Simulation summary

compound, case, theory, remark, result
hydroxylated monoclinic HfO2(001) (bridging OH density 7.6 nm⁻²), "band of the O-H stretch of OH bonded to two Hf (4 modes per cell), cell covering 1.1 square nanometres", HSE06-D3(BJ), such values missed their lab check in r2SCAN+rVV10, mean harmonic wavenumber weighted by IR intensity 3884 cm⁻¹
α-cristobalite SiO2(101) with 4.9 single silanols per nm², "band of the antisymmetric C-H stretch of CH2 bonded to C and Mo (mixed with the antisymmetric C-H stretch of CH3 bonded to C; one mode per cell) at the reacting site after the step O-MoCl4* + AlEt3 → O-MoEtCl3* + AlEt2Cl (earlier: MoCl5 binds at O-H and loses Cl as HCl), 1.6 nm² cell", rev-vdW-DF2, such values missed their lab check in r2SCAN+rVV10; the product may have lower forms, harmonic wavenumber 3036 cm⁻¹